Ti(CH₃CH(CH₃)O)4(g) + HCl(g) → Ti(CH₃CH(CH₃)O)3Cl(g) + CH₃CH(CH₃)OH(g); transition-state theory with Eckart tunneling on ωB97M-V//ωB97X-D3(BJ) (remark: this method missed its lab check on rates; overstated, as the saddle lies below the reactants); log10 of the per-collision reaction probability at 100 °C in the high-pressure limit -0.9; log10 of the per-collision reaction probability at 200 °C in the high-pressure limit -1.7; log10 of the per-collision reaction probability at 300 °C in the high-pressure limit -2.2; log10 of the per-collision reaction probability at 400 °C in the high-pressure limit -2.5
amorphous In-Zn oxide (In:Zn = 2:1), In atom (bonded to 4 O; 3.05 Å from the defect) at an O vacancy holding two H (charge +2; as one H on metal and a hydroxyl; the missing O was bonded to 4 In; nearest metals In at 1.9 Å, In at 2.0 Å, In at 2.4 Å, In at 2.6 Å and In at 3.3 Å); LAK on r2SCAN geometries (remark: such values missed their lab check, which had only other elements; a learned potential made the glass; includes a lasting rearrangement of the glass); ¹¹⁵In NQCC (C_Q) -329 MHz
zincite (ZnO), complex of Li on the Zn site and Na on the Zn site, most stable geometry for each charge state; DD-r2SCAN (remark: the pair may not be bound; not checked against measurements); lowest principal value of the defect elastic dipole, q = -2, Fermi energy at the valence-band maximum (expansion positive) 1.4 eV; middle eigenvalue of the elastic dipole tensor, charge state -2, EF at the valence band maximum (positive for lattice expansion) 1.8 eV; maximum eigenvalue of the elastic dipole tensor Pij for q = -2 and EF = E_VBM (positive = expansive) 1.8 eV
gas-phase formation of Ta(PH₂)Cl₄ and HCl from TaCl₅ and PH₃ by protonolysis; ωB97X-D3(BJ); ΔS‡(298 K, 1 bar) relative to separated reactants on the singlet surface -148.3 J/(mol K); ΔZPE‡ (singlet, relative to separated reactants) -1.2 kJ mol⁻¹
Ge(100)-(2×1), with one H on each dimer atom, band of the antisymmetric deformation of CH3 bonded to C (2 modes per cell) at the reacting site after the step Ge-H* + Hf(NEtMe)4 → Ge-NEtMe* + HfH(NEtMe)3, 1.3 nm² cell; GGA-PBEsol (remark: not checked against measurements; the product may have lower forms; rough, from few k-points); per-cell infrared absorption intensity summed over x and y in the surface plane 14 km/mol
Sc impurity at the Σ9 (221)[1-10] symmetric tilt grain boundary in body-centered cubic Mo, 1 solute atom per 0.89 nm²; GGA-PBEsol (remark: only its sign in r2SCAN was checked against measurements); change in ideal work of separation per segregant atom, Rice-Wang thermodynamic model, segregant remaining at its as-fractured site (negative if embrittling) -0.08 eV
nitrided SiO₂/4H-SiC(11-20), C atom (bonded to 1 C at 1.65 Å and 3 Si at 1.92 to 1.94 Å; bonded to the added C; 3.8 Å into the 4H-SiC from the interface) at C on Si's site (charge 0; 3.7 Å into the 4H-SiC from the interface) in a stack; r2SCAN ΔSCF on HSE06 geometries (remark: atoms' shifts narrowly missed their lab check; one small model of the interface); EB(C 1s) − ⟨EB⟩(C 1s inside defect-free 4H-SiC) 0.67 eV
clean Cu(100), surface Cu atom (bonded to 8 Cu, and to O of the adsorbate; 0.1 Å above the adsorbate-free surface's top heavy atom) beside intact adsorbed H2O, θ = 0.99 nm⁻²; PBEsol ΔSCF on r2SCAN+rVV10 geometries; Cu 2p3/2 core-level binding energy relative to EF (calibrated against one experimental peak) 932.33 eV; Cu 2p3/2 BE shift from the substrate signal -0.48 eV
indium gallium oxide (amorphous, 2 In per 1 Ga), O atom (bonded to 2 In and 1 Ga; 2.55 Å from the defect) at an O vacancy (charge 0; the missing O was bonded to 2 In and 2 Ga; nearest metals In at 1.7 Å, Ga at 1.7 Å, In at 2.1 Å, Ga at 2.9 Å and Ga at 3.6 Å); r²SCAN (remark: not checked against measurements; a learned potential made the glass; includes a lasting rearrangement of the glass; with the core hole its sign may differ); ΔEB(O 1s, initial state) with respect to the pristine-film O average -0.27 eV; initial-state O 1s core-level binding energy shift relative to the same atom in the defect-free structure -0.15 eV
gaseous MoCpH(CO)2, name: dicarbonyl(cyclopentadienyl)hydridomolybdenum; G0W0@ωB97X-D3(BJ)//ωB97X-D3(BJ) (remark: not checked against measurements; a ground state's spin is unsure); negative of the energy of occupied level 13 relative to vacuum, counted from the highest, degenerate levels grouped 18.0 eV; negative of the energy of occupied level 14 relative to vacuum, counted from the highest, degenerate levels grouped 18.1 eV; negative of the energy of occupied level 15 relative to vacuum, counted from the highest, degenerate levels grouped 18.5 eV; negative of the energy of occupied level 16 relative to vacuum, counted from the highest, degenerate levels grouped 23.0 eV; negative of the energy of occupied level 17 relative to vacuum, counted from the highest, degenerate levels grouped 27.4 eV; negative of the energy of occupied level 18 relative to vacuum, counted from the highest, degenerate levels grouped 33.6 eV
gaseous GaH3(OH2), name: aquatrihydridogallium; G0W0@ωB97X-D3(BJ)//ωB97X-D3(BJ) (remark: not checked against measurements); negative of the energy of occupied level 2 relative to vacuum, counted from the highest, degenerate levels grouped 13.6 eV; negative of the energy of occupied level 3 relative to vacuum, counted from the highest, degenerate levels grouped 15.4 eV; negative of the energy of occupied level 4 relative to vacuum, counted from the highest, degenerate levels grouped 17.2 eV; negative of the energy of occupied level 5 relative to vacuum, counted from the highest, degenerate levels grouped 20.6 eV; negative of the energy of occupied level 6 relative to vacuum, counted from the highest, degenerate levels grouped 25.5 eV; negative of the energy of occupied level 7 relative to vacuum, counted from the highest, degenerate levels grouped 34.2 eV
amorphous InGaZnO₄ with an amorphous SiO₂ overlayer, Ga atom (bonded to 4 O at 1.84 to 1.97 Å; 2.0 Å from the defect's centre; 2.4 Å into the amorphous InGaZnO4 from the interface) at an O vacancy (charge +2; 2.2 Å into the amorphous InGaZnO4 from the interface) in a stack; r2SCAN ΔSCF on HSE06 geometries (remark: atoms' shifts narrowly missed their lab check; one small model of the interface; includes a wider rearrangement of the stack; an unsure alignment; the defect has rebonded away from its first site); EB(Ga 2p, with defect) − EB(Ga 2p, same atom without defect) 0.29 eV